With DD-PBE0 on HSE06 geometries, we obtain for a nearest-neighbor Hf_Al–Hf_Al pair in theta-Al2O3 (charge +1, spin 1/2, on the Al site with 6 O at a mean 1.93 Å and the Al site with 6 O at a mean 1.93 Å, about Cs symmetry, nucleus: Al with 4 O at 1.74 to 1.78 Å, 3.28 Å from the atom with the most spin, mean of 2 alike) (remark: the sign means little, as η is near 1) an e²qQ/h of ²⁷Al of 8.36 MHz.